Simulation summary

| crystal | symmetry | system | theory | bulk modulus [GPa] |
|---|---|---|---|---|
| InLiSi | #216 | - | GGA-PBEsol | 55 |
| Al2Ga4InP7 | #160 | - | SevenNet-0 (machine-learned potential) | 73 |
| Fe5InMn2 | #139 | on the lattice of Mn2Fe5Al | GGA-PBEsol | 284 |
| Co5MgV4 | #123 | - | SevenNet-0 (machine-learned potential) | 168 |
| HgSe3TeZn3 | #160 | - | GGA-PBEsol | 56 |
| Al2GeMnO6 | #146 | on the lattice of MnAl2SnO6 | HSE | 167 |
| AgZn2Zr | #225 | - | N12 | 108 |
| Ag3Al3Co | #160 | - | PET-OMat-S (machine-learned potential) | 96 |
| CdLiPtV | #216 | - | PET-OMat-S+D3(BJ) (machine-learned potential) | 159 |
| magnesium boronitride | #123 | - | vdW-DF2 | 112 |
| Se2Sr | #15 | on the lattice of CaSe2 | GGA-PBEsol | 68 |
| AuLiO4Sr2 | #123 | - | GGA-PBEsol | 97 |